Crystal; Symmetry; Case; Method; Remark; Result; experimental value
MoSTe; P63mc; -; PBE+D3(BJ); -; "lattice parameter a 3.317 angstrom; c-axis lattice parameter 12.76 angstrom; crystal density 6.983 g/cm3; mean nearest-neighbour (NN) spacing 2.515 angstrom"; -
LiSbO2; P4mm; -0.8% uniaxial strain parallel to [110]; rev-vdW-DF2; -; mean ε_trans 0.543 %; -
Sn3N4; I-43d; -; PET-OMat-S+D3(BJ) (machine-learned potential); -; "arithmetic mean of the Voigt and Reuss shear moduli 31.24 GPa; VRH Young's modulus 81.67 GPa; elastic stiffness coefficient c11 81.09 GPa; elastic stiffness coefficient c12 65.37 GPa; elastic stiffness coefficient c44 70.83 GPa"; Sn3N4 (γ, spinel, Fd-3m): shear modulus = 64 GPa (nanoindentation)
CuAu-ordered GaInSb2; -; -; vdW-DF; doubtful; "arithmetic mean of the Voigt and Reuss shear moduli 19.68 GPa; VRH Young's modulus 49.50 GPa; elastic stiffness coefficient c11 62.62 GPa; elastic stiffness coefficient c12 14.48 GPa; elastic stiffness coefficient c13 24.49 GPa; elastic stiffness coefficient c33 54.16 GPa"; -